We ran a collision-limit estimate on r²SCAN-D4//PBE0-D3(BJ) on the gas-phase reaction AlH2Me → AlHMe + H (remark: not checked against measurements) and found that its log10 of an upper bound on the high-pressure rate constant in s⁻¹ at 200 °C is -20.3, its log10 of an upper bound on the high-pressure rate constant in s⁻¹ at 300 °C is -13.7 and its log10 of an upper bound on the high-pressure rate constant in s⁻¹ at 400 °C is -9.1.
When the gas-phase reaction Ni(allyl)2 → Ni(allyl) + allyl is calculated with a collision-limit estimate on ωB97M-V//PBE0-D3(BJ) (remark: not checked against measurements; unsure, as CCSD(T) disagrees), the log10 of an upper bound on the high-pressure rate constant in s⁻¹ at 200 °C is -15.0, the log10 of an upper bound on the high-pressure rate constant in s⁻¹ at 300 °C is -8.8 and the log10 of an upper bound on the high-pressure rate constant in s⁻¹ at 400 °C is -4.5.
When the gas-phase reaction IrCp(CO)(NMe3) → IrCp(NMe3) + CO is calculated with a collision-limit estimate on PBE0-D3(BJ) (remark: not checked against measurements; a species has a lower, rearranged form), the log10 of an upper bound on the high-pressure rate constant in s⁻¹ at 200 °C is -13.3, the log10 of an upper bound on the high-pressure rate constant in s⁻¹ at 300 °C is -7.7 and the log10 of an upper bound on the high-pressure rate constant in s⁻¹ at 400 °C is -3.7.
When the gas-phase reaction SnCl3(O2CH) → SnCl3 + O2CH is calculated with a collision-limit estimate on ωB97M-V//PBE0-D3(BJ) (remark: not checked against measurements), the log10 of an upper bound on the high-pressure rate constant in s⁻¹ at 200 °C is -19.8, the log10 of an upper bound on the high-pressure rate constant in s⁻¹ at 300 °C is -13.0 and the log10 of an upper bound on the high-pressure rate constant in s⁻¹ at 400 °C is -8.2.
When the gas-phase reaction Pt(CO)3(NH3) → Pt(CO)2(NH3) + CO is calculated with a collision-limit estimate on ωB97M(2)//PBE0-D3(BJ) (remark: not checked against measurements; at the collision or kT/h limit), the log10 of an upper bound on the high-pressure rate constant in s⁻¹ at 400 °C is 13.1.
When the gas-phase reaction SeH(NEtMe) → SeH + NEtMe is calculated with a collision-limit estimate on ωB97M-V//PBE0-D3(BJ) (remark: not checked against measurements), the log10 of an upper bound on the high-pressure rate constant in s⁻¹ at 200 °C is -3.2, the log10 of an upper bound on the high-pressure rate constant in s⁻¹ at 300 °C is 0.5 and the log10 of an upper bound on the high-pressure rate constant in s⁻¹ at 400 °C is 3.0.
We ran a collision-limit estimate on PBE0-D3(BJ) on the gas-phase reaction Mo(NtBu)2(NEtMe)2 → Mo(NtBu)2(NEtMe) + NEtMe (remark: not checked against measurements) and found that its log10 of an upper bound on the high-pressure rate constant in s⁻¹ at 200 °C is -12.3, its log10 of an upper bound on the high-pressure rate constant in s⁻¹ at 300 °C is -6.5 and its log10 of an upper bound on the high-pressure rate constant in s⁻¹ at 400 °C is -2.3.
When the gas-phase reaction Sn(dmp)2 → Sn(dmp) + dmp (dmp: 3-dimethylaminopropyl) is calculated with a collision-limit estimate on PBE0-D3(BJ) (remark: not checked against measurements), the log10 of an upper bound on the high-pressure rate constant in s⁻¹ at 200 °C is -6.2, the log10 of an upper bound on the high-pressure rate constant in s⁻¹ at 300 °C is -1.3 and the log10 of an upper bound on the high-pressure rate constant in s⁻¹ at 400 °C is 2.1.
When the gas-phase reaction SeI2 → SeI + I is calculated with a collision-limit estimate on ωB97M(2)//PBE0-D3(BJ) (remark: not checked against measurements; spin-orbit coupling is treated only roughly), the log10 of an upper bound on the high-pressure rate constant in s⁻¹ at 200 °C is -0.6, the log10 of an upper bound on the high-pressure rate constant in s⁻¹ at 300 °C is 2.2 and the log10 of an upper bound on the high-pressure rate constant in s⁻¹ at 400 °C is 4.2.
When the gas-phase reaction MgCl → Mg + Cl is calculated with a collision-limit estimate on PBE0-D3(BJ) (remark: not checked against measurements), the log10 of an upper bound on the high-pressure rate constant in s⁻¹ at 200 °C is -21.4, the log10 of an upper bound on the high-pressure rate constant in s⁻¹ at 300 °C is -15.2 and the log10 of an upper bound on the high-pressure rate constant in s⁻¹ at 400 °C is -10.8.
When the gas-phase reaction Ge(dmamp)2 → Ge(dmamp) + dmamp (dmamp: 1-dimethylamino-2-methyl-2-propoxo) is calculated with a collision-limit estimate on PBE0-D3(BJ) (remark: not checked against measurements), the log10 of an upper bound on the high-pressure rate constant in s⁻¹ at 200 °C is -19.1, the log10 of an upper bound on the high-pressure rate constant in s⁻¹ at 300 °C is -12.0 and the log10 of an upper bound on the high-pressure rate constant in s⁻¹ at 400 °C is -7.0.
When the gas-phase reaction BH3(py) → BH3 + pyridine (py: pyridine) is calculated with a collision-limit estimate on PBE0-D3(BJ) (remark: not checked against measurements), the log10 of an upper bound on the high-pressure rate constant in s⁻¹ at 200 °C is 0.6, the log10 of an upper bound on the high-pressure rate constant in s⁻¹ at 300 °C is 3.5 and the log10 of an upper bound on the high-pressure rate constant in s⁻¹ at 400 °C is 5.6.
When the gas-phase reaction Sb(NMe2)2 → Sb(NMe2) + NMe2 is calculated with a collision-limit estimate on ωB97M(2)//PBE0-D3(BJ) (remark: not checked against measurements; a ground state's spin is unsure), the log10 of an upper bound on the high-pressure rate constant in s⁻¹ at 200 °C is -3.8, the log10 of an upper bound on the high-pressure rate constant in s⁻¹ at 300 °C is 0.2 and the log10 of an upper bound on the high-pressure rate constant in s⁻¹ at 400 °C is 3.1.
We ran a collision-limit estimate on r²SCAN-D4//PBE0-D3(BJ) on the gas-phase reaction ReCp(C2Me2)(CO)2 → ReCp(CO)2 + butyne (C2Me2: 2-butyne, butyne: 2-butyne) (remark: not checked against measurements) and found that its log10 of an upper bound on the high-pressure rate constant in s⁻¹ at 200 °C is -4.6, its log10 of an upper bound on the high-pressure rate constant in s⁻¹ at 300 °C is -0.5 and its log10 of an upper bound on the high-pressure rate constant in s⁻¹ at 400 °C is 2.3.
We ran a collision-limit estimate on CCSD(T)//PBE0-D3(BJ) on the gas-phase reaction WOF4 → WF4 + O (remark: not checked against measurements) and found that its log10 of an upper bound on the high-pressure rate constant in s⁻¹ at 200 °C is -58.2, its log10 of an upper bound on the high-pressure rate constant in s⁻¹ at 300 °C is -44.9 and its log10 of an upper bound on the high-pressure rate constant in s⁻¹ at 400 °C is -35.6.
We ran a collision-limit estimate on PBE0-D3(BJ) on the gas-phase reaction Ga(allyl)3 → Ga(allyl)2 + allyl (remark: not checked against measurements) and found that its log10 of an upper bound on the high-pressure rate constant in s⁻¹ at 200 °C is -5.6, its log10 of an upper bound on the high-pressure rate constant in s⁻¹ at 300 °C is -1.3 and its log10 of an upper bound on the high-pressure rate constant in s⁻¹ at 400 °C is 1.8.